DFT results

When the band of the bend of OH bonded to Si (the lower in wavenumber of 2 such; one mode per cell) at the reacting site after the step Mg-O-H* + Hf(NMe2)4 → Mg-O-Hf(NMe2)3* + HNMe2 (earlier: MgCp2 binds at O-H and loses Cp as CpH, then H2O replaces the grafted group's Cp with OH, releasing CpH) on hydroxylated α-cristobalite SiO2(101) (single silanols, 4.9 OH/nm²) (cell covering 1.6 square nanometres) is calculated with r²SCAN+rVV10 (remark: not checked against measurements; the product may have lower forms), the out-of-plane IR intensity per cell is 4.4 km/mol.